{"compound": "ZrRh", "space_group": "Pnma", "method": "r2SCAN", "Fermi velocity [10⁵ m/s]": 4.13}
{"compound": "GeTe3I2", "space_group": "R-3m", "method": "rev-vdW-DF2", "volume [Å³ per atom]": 35}
{"compound": "TlPb6S7", "space_group": "R-3", "method": "PBEsol", "logarithmic mean energy of the phonons that couple [meV]": 11.0, "London penetration depth without defects [nm]": 105, "coherence length without defects [nm]": 111, "spread of the superconducting gap over the Fermi surface [%]": 27, "product of λ and the phonons' mean square energy [meV²]": 125}
{"compound": "Pt2BiSb", "space_group": "P-6m2", "method": "r2SCAN", "volume [Å³ per atom]": 22}